Computed values

C<sub>10</sub>H<sub>10</sub>Br<sub>2</sub>CdN<sub>2</sub> (space group Pnnm) by r2SCAN + SOC -> spin-orbit-induced spin splitting in the valence band 0.00 meV, VB spin-splitting coefficient α 0.00 eV Å, energy separation of the spin-split conduction bands 0.00 meV, k-linear conduction-band spin-splitting coefficient 0.00 eV Å
Fe<sub>2</sub>Co<sub>3</sub>Pt<sub>2</sub> (space group C2/m) by r2SCAN -> density of electronic states at ε<sub>F</sub> 0.53 per eV per atom
Na<sub>2</sub>SrCdAs<sub>2</sub> (space group Pmc2<sub>1</sub>) by HSE06 -> theoretical bandgap 0.72 eV
CaNpCl<sub>6</sub> (space group R-3) by r2SCAN+rVV10 shifted to the HSE06 gap -> direct absorption edge (α = 1 μm⁻¹) 3.61 eV, theoretical onset energy in excess of the band gap E<sub>g</sub> 0.11 eV, direct absorption edge (α = 10 μm⁻¹) 4.66 eV, absorption coefficient at 589 nm from direct transitions 0.00 per μm, photovoltaic efficiency limit of a 0.5 μm film from direct optical transitions 0.6 %
BaRuGe (space group P4/nmm) by r2SCAN+rVV10 -> CIE 1976 lightness 70, CIELAB red-green coordinate a* -3, b* 2, C* value in CIELAB color space 4
Ag<sub>2</sub>Au (space group Cmcm) by r2SCAN -> CIE 1976 lightness 94, CIELAB red-green coordinate a* -8, b* 23, C* value in CIELAB color space 25
Mg<sub>6</sub>PdAu<sub>3</sub> (space group P2<sub>1</sub>/m) by r2SCAN -> mean Bader atomic volume of magnesium 6.3 Å3, mean Bader atomic volume of palladium 35.9 Å3, mean Bader atomic volume of gold 34.7 Å3
KAgCrO<sub>4</sub> (space group P2<sub>1</sub>/m) by r2SCAN -> average Bader charge of K 0.89 e, average Bader charge of Ag 0.75 e, average Bader charge of Cr 2.16 e, average Bader charge of O -0.95 e
Ba2CuTeS5 (space group Cmc21) by HSE06 -> theoretical bandgap 1.10 eV
CaYCuTeSe2 (space group Cmcm) by r2SCAN+rVV10 -> V<sub>zz</sub> at the Cu nucleus 1.80 ×10²¹ V/m², copper electric field gradient (EFG) asymmetry parameter 0.27, abs(C<sub>Q</sub>) for Cu 9.56 MHz, highest zero-field quadrupole resonance frequency of the Cu nuclei 4.83 MHz, V<sub>zz</sub> at the Te nucleus -9.75 ×10²¹ V/m², tellurium electric field gradient (EFG) asymmetry parameter 0.51
CsNaNpBr<sub>5</sub> (space group C2/c) by r2SCAN+U -> magnetic moment 0.50 μB per atom
UBa₂Rb₂S₆ (space group C2/m, monoclinic) by r2SCAN+rVV10 -> energy separation between the two highest valence bands 0.17 eV
Y<sub>3</sub>ZnGe<sub>3</sub> (space group C2/m) by r2SCAN -> magnetic moment 0.05 μB per atom
La<sub>2</sub>Au<sub>5</sub>Al<sub>8</sub>Si<sub>2</sub> (space group Cmmm) by r2SCAN -> C<sub>44</sub> 60.1 GPa, C<sub>55</sub> 42.1 GPa, C<sub>66</sub> 59.7 GPa
La2Fe4Sb5 (space group Cm), 121Sb Mössbauer spectrum by r2SCAN -> average isomer shift relative to InSb 0.51 mm/s
alluaudite-type NaCdIn<sub>2</sub>(PO<sub>4</sub>)<sub>3</sub> by r2SCAN -> energy separation between the two highest valence bands 0.00 eV